Q: What does PET-OMat-S (machine-learned potential) give for a neutral missing Pt atom (VPt) (5-fold site) in tetragonal Ca2Pt3AgGe4 (#115) (pure-element reservoirs, 30-atom supercell)?
A: The defect formation energy is 1.8 eV.

Task: estimate the r²SCAN result for a neutral missing In atom (VIn) (site 2 of 6) in triclinic In6Al2P5As3 (#1) (pure-element reservoirs, 32-atom supercell).
Answer: defect formation energy 4.3 eV